DFT results

With DFT-PBEsol, we obtain for IrNiGe<sub>2</sub> (P2<sub>1</sub>/c) (-1.5% biaxial strain parallel to (001)) an average DOS within approximately ±0.4 eV of the Fermi level of 0.332 states/eV per atom, an E<sub>strained</sub> − E<sub>unstrained</sub> of 4.840 meV per atom and an average of the two in-plane principal stresses (tension taken as positive) of -3.604 GPa. With DFT (LDA), we obtain for Ni<sub>4</sub>Pt<sub>7</sub> (P-1) (remark: doubtful: the average over energy may be far from the value at the Fermi level itself, and can even change the other way) an average DOS within approximately ±0.4 eV of the Fermi level of 1.560 states/eV per atom. With BEEF-vdW, we obtain for FeLaSe<sub>3</sub> (Pnma) (ferromagnetic) an average DOS within approximately ±0.4 eV of the Fermi level of 0.694 states/eV per atom, a near-E<sub>F</sub> spin polarization of -49.98 % and a largest single-site spin moment (m<sub>max</sub>) of 2.977 μB. With DFT-r2SCAN, we obtain for InAu<sub>2</sub>PdCo (P3m1) (-2% axial strain in the [0001] direction) an average DOS within approximately ±0.4 eV of the Fermi level of 0.464 states/eV per atom, a largest single-site spin moment (m<sub>max</sub>) of 2.145 μB, an E<sub>strained</sub> − E<sub>unstrained</sub> of 3.116 meV per atom and a uniaxial stress (+ tensile, − compressive) of -3.056 GPa. Calculations on AuAg<sub>3</sub>Ti<sub>3</sub> (Cmmm) (-1.6% biaxial strain parallel to (010)) with DFT-r2SCAN yield an average DOS within approximately ±0.4 eV of the Fermi level of 0.511 states/eV per atom, a near-E<sub>F</sub> spin polarization of 9.34 %, a largest single-site spin moment (m<sub>max</sub>) of 0.824 μB and an average of the two in-plane principal stresses (tension taken as positive) of -2.187 GPa. With DFT-r2SCAN, we obtain for MgMnSe2 (P4/mmm) (at 10 GPa) (remark: not the ground state) an average DOS within approximately ±0.4 eV of the Fermi level of 0.094 states/eV per atom, a near-E<sub>F</sub> spin polarization of -2.12 %, a largest single-site spin moment (m<sub>max</sub>) of 4.505 μB and an orbital contribution to the magnetic moment of the most magnetic element of 0.007 μB. With DFT-PBEsol, we obtain for YbLiTe<sub>2</sub> (P4/mmm) an average DOS within approximately ±0.4 eV of the Fermi level of 0.260 states/eV per atom and a total energy with respect to the R-3m-ordered phase of 90.85 meV per atom. Calculations on VNa<sub>2</sub>S<sub>2</sub>F (C2/m) (under 16 GPa) with DFT-PBEsol yield an average DOS within approximately ±0.4 eV of the Fermi level of 0.299 states/eV per atom and a largest single-site spin moment (m<sub>max</sub>) of 0.375 μB. Calculations on Al<sub>7</sub>Ni<sub>2</sub>Nb<sub>2</sub>Ta (Cm) (-3% axial strain in the [010] direction) with optB86b-vdW yield an average DOS within approximately ±0.4 eV of the Fermi level of 0.594 states/eV per atom. With DFT-PBEsol, we obtain for LiAuMn (I4mm) (spiral order, spins rotating in 120° steps) an average DOS within approximately ±0.4 eV of the Fermi level of 0.575 states/eV per atom, a largest single-site spin moment (m<sub>max</sub>) of 3.850 μB and a relative total energy (ferromagnetic start = 0) of 62.77 meV per Mn atom. Calculations on V6AlSn (R-3) with DFT-PBEsol yield an average DOS within approximately ±0.4 eV of the Fermi level of 1.406 states/eV per atom. With DFT-r2SCAN, we obtain for RhIn3 (Pnma) an average DOS within approximately ±0.4 eV of the Fermi level of 0.397 states/eV per atom and a ΔE (vs. P42/mnm phase) of 25.11 meV per atom.